r2SCAN predicts that the interstitial-substitutional C-F pair, with F replacing Ir and displaced from the ideal lattice site, in Ir in Fm-3m (supercell size: 108 sites) (remark: not checked against measurements; may include binding to the vacancy beside F; the interaction reaches far, so further shells and periodic images may matter) has a binding energy (of the most stable configuration found, positive if they attract) of 1.458 eV.

r2SCAN+rVV10 predicts that free-standing defect-free H-phase MoS<sub>2</sub> monolayer with one In adatom, at 4% biaxial tensile strain (remark: this method missed its lab check) has a binding energy (at its deepest site, against the free atom, positive if bound) of 2.03 eV, an energy relative to the free atom (at the transition state for passing through) of 2.53 eV, an energy relative to bulk In (at its deepest site) of 0.62 eV and an energy relative to bulk In (at the transition state for passing through) of 5.18 eV.

r2SCAN predicts that a pair of substitutional Mn and Ti atoms on the Al sublattice of Al in Fm-3m (supercell size: 108 sites) (remark: this method missed its lab check on indium's pairs in Cu and Ag; may not be converged with the k-mesh) has a binding energy (of the most stable configuration found, positive if they attract) of 0.039 eV.

HSE06+rVV10 on r2SCAN+rVV10 geometries gives isolated Re atom on free-standing monolayer 1H-MoS<sub>2</sub> with one ring bounded by three vacant S columns (remark: the same calculation in r2SCAN+rVV10 missed its lab check; a lower state that displaces an atom of the sheet isn't counted) a binding energy (at its deepest site, against the free atom, positive if bound) of 6.21 eV and an energy relative to an adatom on the pristine sheet (at its deepest site) of -4.89 eV.

rev-vdW-DF2 on r2SCAN+rVV10 geometries predicts that one Na atom on free-standing pristine graphene, at 2% biaxial tension (remark: the same calculation in r2SCAN+rVV10 missed its lab check; may not be converged) has a binding energy (at its deepest site, against the free atom, positive if bound) of 0.91 eV and an energy relative to the free atom (at the transition state for passing through) of 11.90 eV.

RPBE-D3(0) on r2SCAN+rVV10 geometries predicts that one Se atom on free-standing monolayer 1H-MoS<sub>2</sub> with O in place of one S of the upper face (remark: barely checked against measurements) has a binding energy (at its deepest site, against the free atom, positive if bound) of 1.49 eV and an energy relative to an adatom on the pristine sheet (at its deepest site) of 0.03 eV.

RPBE on r2SCAN+rVV10 geometries gives single Cs atom on free-standing monolayer 1H-MoSe<sub>2</sub> with one Se of the top layer substituted by O (remark: the same calculation in r2SCAN+rVV10 missed its lab check) a binding energy (at its deepest site, against the free atom, positive if bound) of 1.47 eV, an energy relative to the free atom (at the transition state for passing through) of 8.92 eV, an energy relative to an adatom on the pristine sheet (at its deepest site) of -0.47 eV and an energy relative to an adatom on the pristine sheet (at the transition state for passing through) of 9.92 eV.

RPBE on r2SCAN+rVV10 geometries predicts that one V atom on defect-free freestanding single-layer 1T-PtS<sub>2</sub> (remark: the same calculation in r2SCAN+rVV10 missed its lab check; at its deepest site the atom has taken the place of one Pt, which it pushed off) has a binding energy (at its deepest site, against the free atom, positive if bound) of 4.44 eV.

r2SCAN gives a pair of substitutional Al and Ti atoms on the Ru sublattice of Ru in P6<sub>3</sub>/mmc (96-site cell, d<sub>pair</sub> = 3.77 Å, site-to-site distance 3.79 Å, 4 host neighbors in common) (remark: this method missed its lab check on indium's pairs in Cu and Ag) a binding energy (positive if they attract) of -0.034 eV.

PBEsol on rescaled r2SCAN geometries gives the Mn_Co–F_Co pair (with F off-center) in Co in Fm-3m (supercell of 108 sites, pair distance 2.94 Å, ideal sites 2.48 Å apart, no shared host neighbours, F with 4 neighbouring Co) (remark: the same calculation in r2SCAN missed its lab check on indium's pairs in Cu and Ag; may include binding to the vacancy beside F) a binding energy (positive if they attract) of 0.032 eV.

HSE06-D3(BJ) on r2SCAN+rVV10 geometries predicts that one N atom on free-standing monolayer 1H-MoS<sub>2</sub> with O in place of one S of the upper face (remark: barely checked against measurements) has a binding energy (at its deepest site, against the free atom, positive if bound) of 1.19 eV.

HSE06+rVV10 on r2SCAN+rVV10 geometries gives Sc adatom on free-standing 1L 1H-WSe<sub>2</sub> with a V_W + 3V_Se defect complex of adjacent sites, cut from the upper face (remark: the same calculation in r2SCAN+rVV10 missed its lab check) a binding energy (at its deepest site, against the free atom, positive if bound) of 6.22 eV, an energy relative to the free atom (at the transition state for passing through) of -5.88 eV, an energy relative to an adatom on the pristine sheet (at its deepest site) of -5.04 eV and an energy relative to an adatom on the pristine sheet (at the transition state for passing through) of -4.69 eV.

r2SCAN gives interstitial B paired with Ag substituting for Cu in Cu in Fm-3m (supercell of 108 sites, pair distance 4.07 Å, 1 shared host neighbour, B with 6 neighbouring Cu) (remark: not checked against measurements; the lone B has another site of nearly the same energy) a binding energy (positive if they attract) of 0.004 eV.

RPBE on r2SCAN+rVV10 geometries predicts that Re single atom on defective free-standing 1H-WSe<sub>2</sub> monolayer with a seven-atom vacancy (1 W + its 6 Se neighbours) (remark: the same calculation in r2SCAN+rVV10 missed its lab check; the empty opening is metastable) has a binding energy (at its deepest site, against the free atom, positive if bound) of 7.17 eV and an energy relative to an adatom on the pristine sheet (at its deepest site) of -7.10 eV.

PBEsol on rescaled r2SCAN geometries gives a pair of nitrogen interstitials in Rh in Fm-3m (108-site supercell, pair separation 4.01 Å, 1 common host neighbor, each N coordinated by 6 Rh) (remark: not checked against measurements) a binding energy (positive if they attract) of -0.250 eV.

RPBE on rescaled r2SCAN geometries predicts that an interstitial nitrogen atom paired with a substitutional phosphorus atom on the molybdenum site in Mo in Im-3m (supercell of 108 sites, pair distance 3.52 Å, 2 shared host neighbours, N with 6 neighbouring Mo) (remark: not checked against measurements; the interaction reaches far, so further shells and periodic images may matter) has a binding energy (positive if they attract) of 0.125 eV.

HSE06+rVV10 on r2SCAN+rVV10 geometries predicts that isolated Cd atom on substrate-free 1T-ZrS<sub>2</sub> single layer with a cross-layer S vacancy pair on nearest-neighbour top and bottom sites (remark: the same calculation in r2SCAN+rVV10 missed its lab check; the empty opening is metastable) has a binding energy (at its deepest site, against the free atom, positive if bound) of 1.07 eV, an energy relative to the free atom (at the transition state for passing through) of 0.49 eV, an energy relative to an adatom on the pristine sheet (at its deepest site) of -0.85 eV and an energy relative to an adatom on the pristine sheet (at the transition state for passing through) of 0.71 eV.

r2SCAN+rVV10 gives one Br atom on free-standing graphene with a V2 defect (remark: barely checked against measurements) a binding energy (at its deepest site, against the free atom, positive if bound) of 1.04 eV, an energy relative to ½ Br2 (at its deepest site) of 0.11 eV and an energy relative to an adatom on the pristine sheet (at its deepest site) of -0.30 eV.

rev-vdW-DF2 on r2SCAN+rVV10 geometries gives one Hf atom on free-standing monolayer GaSe with one Se vacancy in the upper face (remark: the same calculation in r2SCAN+rVV10 missed its lab check; a lower state that displaces an atom of the sheet isn't counted) a binding energy (at its deepest site, against the free atom, positive if bound) of 4.83 eV and an energy relative to an adatom on the pristine sheet (at its deepest site) of -3.80 eV.

r2SCAN predicts that the Al-N pair (Al on Si's site and N off-centre on a vacant Ni site) in NiSi in Pnma (MnP type structure, 96-site supercell, 4.05 Å apart, on lattice sites 3.48 Å apart, sharing 1 host neighbour, N beside 3 Si and 1 Ni) (remark: not checked against measurements; may include binding to the vacancy beside N; the interaction reaches far, so further shells and periodic images may matter) has a binding energy (positive if they attract) of 0.100 eV.

rev-vdW-DF2 on r2SCAN+rVV10 geometries predicts that isolated Li atom on free-standing monolayer 1H-MoS<sub>2</sub> stretched biaxially by 6%, with two closest-spaced S vacancies on opposite faces (remark: the same calculation in r2SCAN+rVV10 missed its lab check) has a binding energy (at its deepest site, against the free atom, positive if bound) of 2.78 eV, an energy relative to the free atom (at the transition state for passing through) of -1.08 eV, an energy relative to an adatom on the pristine sheet (at its deepest site) of -0.23 eV and an energy relative to an adatom on the pristine sheet (at the transition state for passing through) of 1.46 eV.

r2SCAN+rVV10 predicts that one Pb atom on free-standing graphene with a divacancy whose 4 rim atoms are replaced by N and O in turn (remark: this method missed its lab check) has a binding energy (at its deepest site, against the free atom, positive if bound) of 2.26 eV, an energy relative to the free atom (at the transition state for passing through) of 0.54 eV, an energy relative to bulk Pb (at its deepest site) of 0.84 eV, an energy relative to bulk Pb (at the transition state for passing through) of 3.64 eV, an energy relative to an adatom on the pristine sheet (at its deepest site) of -1.79 eV and an energy relative to an adatom on the pristine sheet (at the transition state for passing through) of 1.02 eV.

HSE06+rVV10 on r2SCAN+rVV10 geometries predicts that one Pd atom adsorbed on a freestanding 1H-MoS<sub>2</sub> monolayer bearing one upper-surface V_S, at 6% biaxial tension (remark: the same calculation in r2SCAN+rVV10 missed its lab check) has a binding energy (at its deepest site, against the free atom, positive if bound) of 3.94 eV, an energy relative to the free atom (at the transition state for passing through) of -2.83 eV, an energy relative to an adatom on the pristine sheet (at its deepest site) of -1.45 eV and an energy relative to an adatom on the pristine sheet (at the transition state for passing through) of -0.34 eV.

HSE06+rVV10 on r2SCAN+rVV10 geometries gives one Zr atom on free-standing monolayer 1H-MoTe2 with one Te vacancy in the upper face (remark: the same calculation in r2SCAN+rVV10 missed its lab check) a binding energy (at its deepest site, against the free atom, positive if bound) of 7.43 eV, an energy relative to the free atom (at the transition state for passing through) of -3.30 eV, an energy relative to an adatom on the pristine sheet (at its deepest site) of -4.84 eV and an energy relative to an adatom on the pristine sheet (at the transition state for passing through) of -0.72 eV.

PBEsol on rescaled r2SCAN geometries predicts that the H-O pair (interstitial H and interstitial O) in Nb in Im-3m (108-site supercell, 3.41 Å apart, sharing 1 host neighbour, H beside 4 Nb, O beside 6 Nb) (remark: not checked against measurements) has a binding energy (positive if they attract) of -0.008 eV.

HSE06+rVV10 on r2SCAN+rVV10 geometries gives single Cs atom on free-standing monolayer 1H-WSe<sub>2</sub> with one Se of the top layer substituted by O (remark: the same calculation in r2SCAN+rVV10 missed its lab check) a binding energy (at its deepest site, against the free atom, positive if bound) of 2.03 eV, an energy relative to the free atom (at the transition state for passing through) of 8.18 eV, an energy relative to an adatom on the pristine sheet (at its deepest site) of -0.61 eV and an energy relative to an adatom on the pristine sheet (at the transition state for passing through) of 9.59 eV.

HSE06+rVV10 on r2SCAN+rVV10 geometries predicts that lone vanadium atom on a free-standing one-layer 1H-MoS<sub>2</sub> membrane with a small pore of two neighbouring missing S columns (remark: the same calculation in r2SCAN+rVV10 missed its lab check; at its deepest site the atom has taken the place of one S, which it pushed off) has a binding energy (at its deepest site, against the free atom, positive if bound) of 4.23 eV and an energy relative to an adatom on the pristine sheet (at its deepest site) of -2.22 eV.

HSE06+rVV10 on r2SCAN+rVV10 geometries gives one Sr atom on free-standing monolayer 1H-MoS2 with a 21.8° tilt boundary of pentagons and heptagons, with Mo-Mo bonds (remark: the same calculation in r2SCAN+rVV10 missed its lab check) a binding energy (at its deepest site, against the free atom, positive if bound) of 5.14 eV, an energy relative to the free atom (at the transition state for passing through) of 1.77 eV, an energy relative to an adatom on the pristine sheet (at its deepest site) of -3.57 eV and an energy relative to an adatom on the pristine sheet (at the transition state for passing through) of 3.35 eV.

r2SCAN+rVV10 gives one S atom on free-standing monolayer h-BN with a six-atom hole (one ring) whose 6 rim atoms each carry one H (remark: barely checked against measurements; a lower state that displaces an atom of the sheet isn't counted) a binding energy (at its deepest site, against the free atom, positive if bound) of 1.09 eV and an energy relative to an adatom on the pristine sheet (at its deepest site) of -0.34 eV.

rev-vdW-DF2 on r2SCAN+rVV10 geometries gives one chlorine atom on suspended monolayer 1H-MoS<sub>2</sub> with a single top-side sulfur vacancy (remark: barely checked against measurements) a binding energy (at its deepest site, against the free atom, positive if bound) of 3.17 eV, an energy relative to ½ Cl2 (at its deepest site) of -1.75 eV and an energy relative to an adatom on the pristine sheet (at its deepest site) of -2.18 eV.

RPBE on r2SCAN+rVV10 geometries predicts that one Nb atom on defect-free freestanding single-layer 1T-HfSe<sub>2</sub> (remark: the same calculation in r2SCAN+rVV10 missed its lab check; may not be converged) has a binding energy (at its deepest site, against the free atom, positive if bound) of 4.03 eV and an energy relative to the free atom (at the transition state for passing through) of -2.28 eV.

HSE06-D3(BJ) on r2SCAN+rVV10 geometries predicts that one F atom on a suspended h-BN monolayer with a N-centred tetravacancy (the N and its three nearest neighbours removed) (remark: barely checked against measurements; a lower site may be missing) has a binding energy (at its deepest site, against the free atom, positive if bound) of 3.49 eV, an energy relative to ½ F2 (at its deepest site) of -2.73 eV and an energy relative to an adatom on the pristine sheet (at its deepest site) of -2.40 eV.